Task: estimate the vdW-DF-cx result for AuGaTe₂ [P1].
Answer: enthalpy of formation -0.04 eV/atom

Task: estimate the r²SCAN result for YPt₂Ge₂ [I4/mmm].
Answer: atomic volume 18.5 A^3/atom

Task: estimate the r²SCAN result for ordered Ba₀.₂₅Sr₀.₇₅HfO₃ [P4/mmm].
Answer: mass density 7.681 g/cm³, average nearest-neighbor distance ⟨d_NN⟩ 2.231 angstrom, lattice constant a 4.133 angstrom, c lattice constant 16.53 angstrom and average nearest-neighbor distance at the 6-coordinate Hf site 2.066 angstrom

Task: estimate the optB88-vdW result for Pt2Cu3 [R-3m] (remark: doubtful: it includes the strain energy of another functional's geometry).
Answer: enthalpy of formation -0.10 eV/atom

Task: estimate the r²SCAN result for CsBiO₂ [C2/c].
Answer: Γ-point frequency of the computational cell's topmost phonon branch 566.5 cm⁻¹

Q: What does DD-r2SCANH give for Ga2Al3As5 [Imm2]?
A: The computed energy gap is 2.16 eV.

Q: What does revTPSS give for LaTeCl [P4/nmm]?
A: The computed energy gap is 0.66 eV.

Task: estimate the GGA-PBEsol result for Na4Br2IClF4 [Amm2].
Answer: computed lowest direct band-gap energy E_dir 1.908 eV

Task: estimate the GGA-PBEsol result for Nb₄TiCN₄ [P6̄m2] (remark: without LO-TO splitting).
Answer: highest Γ-point phonon frequency 686 cm⁻¹

Task: estimate the HSE result for Ba₂MnZn₂As₂O₂ [I4/mmm] ((001)-plane biaxial strain: -0.5%).
Answer: computed energy gap 0.00 eV

Task: estimate the r²SCAN result for YTaO₄ [P4/nbm] (remark: doubtful).
Answer: harmonic average of the effective mass of holes over crystal directions 6.105 m₀

Task: estimate the GGA-PBEsol result for chalcopyrite ZnSiAs2 [I-42d] (remark: doubtful).
Answer: ε_s 14.5

Q: What does GGA-PBEsol give for TaTi₅C₃N₃ [P4mm]?
A: The density of electronic states g(E) within roughly 0.4 eV on either side of the Fermi level is 0.326 states/eV per atom, the VRH shear modulus G is 208.1 GPa, the Young's modulus E in the Hill approximation is 505.6 GPa, the c11 is 556.1 GPa, the c12 is 197.0 GPa and the c13 is 132.7 GPa.

Q: What does vdW-DF-cx give for PoGa₂S₄ [I4/m] ((001)-plane biaxial strain: +1.2%)?
A: The atomic volume is 23.4 A^3/atom.

Q: What does SevenNet-l3i5 (machine-learned potential) give for Rb2CuF5 [P4/mmm] (remark: not the ground state)?
A: The enthalpy of formation is -2.22 eV/atom.

Task: estimate the HISS result for V₂CuRuNi₂Ga₂ [C222] (remark: doubtful: it relaxed to a cell whose proportions differ from the given one's by over 8%; without LO-TO splitting).
Answer: highest Γ-point phonon frequency 304 cm⁻¹

Q: What does GGA-PBEsol give for TiNb₂Al₉ [Fmmm] (P = 5 GPa) (remark: without LO-TO splitting)?
A: The highest Γ-point phonon frequency is 402 cm⁻¹.

Task: estimate the GGA-PBEsol result for Sc₂Au₂ZnCu [I4/mmm].
Answer: lowest zone-centre optic mode frequency (negative when imaginary) 40.49 cm⁻¹

Task: estimate the MS-PBEl result for Li₂ZnGeS₂Se₂ [C2].
Answer: atomic volume 21.8 A^3/atom

Q: What does r²SCAN give for ordered In₀.₅Al₀.₅Te [C2/m]?
A: The enthalpy of formation is -0.40 eV/atom.

Task: estimate the r²SCAN result for RuSbAs [P2₁/c] (remark: without LO-TO splitting).
Answer: highest Γ-point phonon frequency 286 cm⁻¹

Q: What does MACE-MPA-0 (machine-learned potential) give for BeZnSeTe [R3m] (ε_[11̄00] = +1.5%, uniaxial)?
A: The strain-induced change in total energy is 1.447 meV/atom and the uniaxial stress (+ tensile, − compressive) is 1.334 GPa.

Task: estimate the optPBE-vdW result for InSbS₄ [P2/m] (ε_[010] = -1%, uniaxial).
Answer: computed energy gap 0.19 eV

Q: What does BLYP give for Ca4AsTe2Cl [I4/mmm]?
A: The one-third of the trace of the high-frequency dielectric tensor is 6.061 and the n_∞ (orientational average) is 2.462.